GaNa$_2$KH$_6$ (space group Fm-3m, No. 225)
functional: DFT-LDA
remark: doubtful: it includes the strain energy of another functional's geometry
alloy formation enthalpy from the Fm-3m parent compounds K$_3$GaH$_6$ and Na$_3$GaH$_6$: 123.3 meV per atom

K2NaGaH6 (space group Fm-3m)
functional: PET-OMAD-S (machine-learned potential)
remark: doubtful: the cell and its end members may not have kept one structure
alloy formation enthalpy from the Fm-3m parent compounds K$_3$GaH$_6$ and Na$_3$GaH$_6$: -71.08 meV per atom